Calculations on Mg6Si2N (Fm-3m) with HSE06 yield an average DOS within approximately ±0.2 eV of the Fermi level of 0.367 states/eV per atom.
Calculations on a neutral Y vacancy defect (12-fold site) in intermetallic Y5Zn2Bi (I4/mcm) (32-atom cell, from the pure elements) with HSE06 (remark: doubtful: it includes the strain energy of another functional's geometry) yield a formation energy of 2.1 eV.
Calculations on Zn8BS9 (Cm) (middle pair) with r2SCAN+D3(BJ) yield an energy of the pair relative to the two isolated defects of -0.296 eV.
Calculations on Hf substituting for Nb in C14 NbCo2 (P63/mmc) (1 in 12) with r2SCAN+rVV10 yield an average DOS within approximately ±0.4 eV of the Fermi level of 1.176 states/eV per atom, a spin polarization near EF of -19.32 %, a net spin magnetization integrated over the cell of 42.23 μ_B and a maximum local spin moment of 1.781 μ_B.